First-principles data

formula & symmetry & system & method & cleaving energy [J/m2] \\
\hline
AlSb & R-3m & sheet, 1 layer & optB88-vdW & 0.40 \\
ordered Hf0.75Zr0.25Se2 & P2/m, no. 10 & 2D sheet, layer count 1 & PET-OMAD-S+D3(BJ) (machine-learned potential) & 0.72 \\
SnSSe & P3m1, no. 156 & 2D sheet, 2 layers thick & PBE+D3(BJ) & 0.35 \\
TaWMo2S8 & Cm, no. 8 & 2D sheet, 2 layers thick & r2SCAN+D3(BJ) & 0.50 \\
MoSSe & P63mc, no. 186 & 2D sheet, layer count 1 & PBE+D3(BJ) & 0.57 \\
4H-SnS2 & - & 2D sheet, layer count 1 & DFT-LDA & 0.17 \\
alpha-SnS & Pnma, no. 62 & 2D sheet, 2 layers thick & rVV10 & 0.57 \\
TiS2 & P-3m1, no. 164 & 2D sheet, 2 layers thick & PBE+D3(BJ) & 0.56 \\